Simulation summary

According to r2SCAN+U, Na<sub>5</sub>V<sub>7</sub>O<sub>14</sub> in P1, No. 1 has an E<sub>form</sub> of -2.38 eV/atom.

According to r2SCAN meta-GGA, Sc<sub>2</sub>Ni<sub>2</sub>Al in Immm, No. 71 has a G-modulus of 44.1 GPa, a Young's modulus of elasticity of 118 GPa, a lateral contraction ratio ν of 0.33, a crystal density of 4.87 g/cc, a bulk modulus B of 116 GPa and an A^U of 1.6.

According to r2SCAN+U, KNaUBr<sub>6</sub> in P-31c, No. 163 has an E<sub>form</sub> of -1.77 eV/atom.

At the r2SCAN meta-GGA level, MnPt<sub>8</sub>Ga<sub>2</sub> in C2/m, No. 12 shows a nearest-neighbour bond length d(Pt–Ga) of 2.51 Å and a nearest-neighbour bond length d(Mn–Pt) of 2.65 Å.

At the r2SCAN+rVV10 level, Cu7As in Pmmn shows a per-atom electron population of the occupied Cu(3d) states of 9.8, a barycentre of the filled part of the Cu 3d band referenced to the Fermi energy of -3.11 eV, a per-atom electron population of the occupied As(4s) states of 1.8, a barycentre of the filled part of the As 4s band referenced to the Fermi energy of -10.83 eV, a per-atom electron population of the occupied As(4p) states of 3.6 and a barycentre of the filled part of the As 4p band referenced to the Fermi energy of -3.93 eV.

At the r2SCAN meta-GGA level, Zr<sub>6</sub>CuSb<sub>2</sub> in P-62m, No. 189 shows a K<sub>0</sub> of 119 GPa.

At the r2SCAN shifted to the HSE06 gap+SOC level, KTlCu<sub>2</sub>Br<sub>4</sub> in I222, No. 23 shows a RI at 589 nm (along a) of 2.09, a b-axis refractive index at 589 nm of 2.11 and a refractive index n<sub>c</sub> at 589 nm of 2.09.

According to r2SCAN+rVV10, CsNaHfS<sub>3</sub> in Cmcm, No. 63 has an E<sub>form</sub> of -1.72 eV/atom.

According to r2SCAN meta-GGA, Sr<sub>2</sub>Ca<sub>2</sub>In<sub>2</sub>N in I4<sub>1</sub>/amd, No. 141 has an average QTAIM atomic volume of Sr of 21.0 Å³, an average QTAIM atomic volume of Ca of 16.3 Å³, an average QTAIM atomic volume of In of 48.8 Å³ and an average QTAIM atomic volume of N of 20.5 Å³.

According to r2SCAN+rVV10, K<sub>3</sub>Ag<sub>3</sub>Bi<sub>2</sub> in R-3m, No. 166 has a density of states effective mass for electrons of 0.49 m₀, a CB effective density of states at 300 K of 8.5e+18 per cm³, an energy separation to the next conduction band of 0.20 eV, an effective mass of holes of 0.82 m₀, a hole DOS mass m<sub>dh</sub> of 4.4 m₀ and a hole effective density of states (Nv) at 300 K of 2.3e+20 per cm³.

At the r2SCAN+rVV10 level, K2TlAsBr6 in R3 shows a formation energy relative to the convex hull of 46 meV per atom, a cohesive energy E<sub>c</sub> of 2.75 eV/atom, a crystal density of 3.98 g/cc and a formation energy with SOC of -1.121 eV/atom.

At the r2SCAN meta-GGA level, Y<sub>2</sub>ZnIn in P4/mmm, No. 123 shows an unscreened Drude plasma frequency ħω_p of 3.62 eV, a lowest principal unscreened plasma frequency of 3.36 eV, a lowest volume plasmon energy E<sub>p</sub> of 12.64 eV, a −ε′/ε″ (633 nm) of 0.00, a fraction of incident sunlight absorbed by an opaque specimen of 45 % and a visible light transmission (VLT) through a 10 nm film of 21 %.